Within DFT-HSE06, an interstitial hydrogen atom next to tellurium-site nitrogen (H_i–N_Te) in cubic zinc telluride (remark: the host may rearrange around N_Te–H_i(-2)) is found to have a (2-/0) CTL above the VBM of 2.02 eV and a (2-/0) CTL below the CBM of 0.21 eV.
Oxygen interstitial migration in calcium fluoride (fluorite-type, -2 charge state) was studied in DFT-HSE06 (remark: In r2SCAN a form with the displaced host atom further from the guest, or the host further rearranged, lies up to 0.1 eV below the lowest compact form; this method missed its lab check), where its E_m (3D) equals 1.52 eV.
Within r2SCAN with HSE06 band edges, oxygen-site chlorine (Cl_O) in Y2BaSi2O7F2 (space group P-1) (site 2i at 0.29 0.55 0.64, in the growth that favours it most) (remark: further charges may be stable) is found to have a formation energy ΔE_f with the Fermi level at the center of the bandgap of 2.19 eV.
A zinc interstitial (Zn_i) in Zn7CdSe8 (space group F-43m) (in the growth that favours it most) was studied in r2SCAN with HSE06 band edges (remark: further charges may be stable), where its formation energy ΔE_f with the Fermi level at the center of the bandgap equals 1.40 eV.
Within r2SCAN with HSE06 band edges, a vacancy on the oxygen sublattice (V_O) in In4Sc2O9 (space group P-3c1) (site 12g at 0.04 0.36 0.92) (remark: further charges may be stable) is found to have a number of unpaired spins in charge state +2 of 0.00, a number of unpaired spins in charge state +1 of 1 and a number of unpaired spins in charge state 0 of 0.00.
Within r2SCAN with HSE06 band edges, an interstitial hydrogen atom (H_i) in In2BaO4 (space group P2_1/m) (in the growth that favours it most) is found to have a formation energy ΔE_f with the Fermi level at the center of the bandgap of -0.03 eV.
A neutral vacancy on the vanadium sublattice (v_V) in A15 PtV3 (space group Pm-3n) (V-rich) was studied in DFT-r2SCAN, where its formation energy without structural relaxation equals 2.77 eV and its change in total magnetization equals 2 Bohr magnetons.
VNbO4(1 1 0) surface (space group I4_1md) (top layer 2 O, then NbV) was studied in r2SCAN+U, where its magnetic moment within the atomic spheres of the uppermost V atoms equals 1.48 Bohr magnetons.